Calculated properties

crystal, symmetry, case, functional, remark, result
Ir3Se8, "R-3, #148", -, r2SCAN meta-GGA, -, crystal density 9.22 g/cm^3; formation energy ΔEcp relative to the most competing phases -14 meV/atom; cohesion energy 4.14 eV/atom; density of states at the Fermi level 0.38 per eV per atom
NiMgNdSb2, "Pmm2, #25", -, r2SCAN meta-GGA, -, volume 24.5 Å^3/atom
BeCN2, "Pmc2_1, #26", -, r²SCAN+rVV10, -, crystal density 2.06 g/cm^3; cohesion energy 5.90 eV/atom
AuLa(311) surface, "Fm-3m, #225", -, DFT (PBE), -, E_surf 0.76 J/m2
AcS, "P-6m2, #187", -, r²SCAN+rVV10, -, crystal density 7.36 g/cm^3; formation energy ΔEcp relative to the most competing phases 187 meV/atom; cohesion energy 5.60 eV/atom; density of states at the Fermi level 0.24 per eV per atom
SnPbF8, "P4/mmm, #123", -, r²SCAN+rVV10, -, theoretical electronic band gap 3.04 eV
"4H-SiC, doped with 10^18.9 cm⁻³ Al, grown at 2200 °C with anion share 1 and 10^−1 bar of hydrogen", -, -, VASP (PBEsol), "hydrogen from H2 or its compound with the anion, whichever gives it the lower chemical potential", log10 hole carrier concentration (cm-3) 18.16; acceptor level above the valence band maximum 0.160 eV; supersaturation Δμ -1.38 eV
In2PSb at +0.6% strain, -, -, VASP (mBJ), -, "second-order radiative rate coefficient B 0.214 10⁻¹⁰ cm³/s; log10 of the direct hhe Auger coefficient -27.05 cm⁶/s; min(ΔEΓX, ΔEΓL) 0.529 eV"
"Hf on nitride planes Al·Al·Al·Al·Al·Al·Al·Al·Al·Al on GaN at −1% strain, In in channel plane 2", -, -, our DFT code (PBE), planes in order from the GaN, sheet carrier density 31.5 10¹²/cm²; average ΦB 1.57 eV; minimum rumpling of a nitride plane 0.59 Å; depth of the confined electron gas 3.73 Å; subband spacing 0.949 eV
NpSn2Ge, P4/mmm, -, r2SCAN meta-GGA, -, maximum local moment m_max 3.69 μ_B; volume magnetization μ0M 0.00 T; modulus of the electron spin polarization P(EF) 0.0 %; magnetic energy difference ΔE = E_other − EFM (lowest-energy other order) -107.8 meV per magnetic atom
Ba3BiAlO3, P21/m, -, DD-RSH-CAM, -, theoretical DD-RSH-CAM band gap 1.81 eV
L12 AlNi3, -, -, DFT (PBEsol), -, volume 10.9 Å^3/atom
NiRaSi(100) surface, "Cmce, #64", spin-unpolarized, r2SCAN meta-GGA, -, work function φ 1.52 eV
InOBr, "Pmmn, #59", -, r²SCAN+rVV10, -, volume 21.2 Å^3/atom
Al2PtTb, "Cmcm, #63", -, r2SCAN meta-GGA, 4f moments left out, magnetic moment per atom 0.00 μB per atom
"GaAs (dopant: Be, doping density: 10^18.36/cm³, growth: 500 °C at anion share 0.57)", -, -, HSE (33% exact exchange) with PBEsol spin-orbit shift, -, acceptor level above the valence band maximum 0.0205 eV